Hf₂SnB [R-3m, No. 166] by r²SCAN -> orbital-resolved DOS at EF for Hf 5d (eV⁻¹ per Hf atom) 0.34, orbital-resolved DOS at EF for Sn 5s (eV⁻¹ per Sn atom) 0.017, orbital-resolved DOS at EF for Sn 5p (eV⁻¹ per Sn atom) 0.17, orbital-resolved DOS at EF for B 2p (eV⁻¹ per B atom) 0.055
RbNaMgBr4 [P21/m] by r2SCAN+rVV10 -> mean Bader basin volume V_Bader of Rb 29.3 Å^3, mean Bader basin volume V_Bader of Na 10.6 Å^3, mean Bader basin volume V_Bader of Mg 6.2 Å^3, mean Bader basin volume V_Bader of Br 44.6 Å^3